Simulation summary

1. amorphous Si3N4 surface with 4.3 NH2 and 4.3 NH groups per nm², as against an amorphous SiO2 surface with 4.1 OH groups per nm², initial uptake of bis(acetylacetonato)dicarbonylruthenium with no inhibitor, precursor partial pressure 10 Pa: transition-state theory on rev-vdW-DF2//r2SCAN+rVV10 (no better than guessing on published processes) (remark: this method missed its lab check on sticking probabilities; first steps on ideal surfaces, not a film's selectivity; one patch of a glass that a learned potential made; the limits are for a further step that takes 1 s or no time; the slab has a lower form; this approach missed its lab check on selectivity; uptake on Si3N4 may be too low; uptake on SiO2 is rough) lower-bound log₁₀ uptake-rate ratio, Si3N4/SiO2, at 150 °C -7.1, upper bound of the log10 uptake-rate ratio of Si3N4 to SiO2 at 150 °C -1.2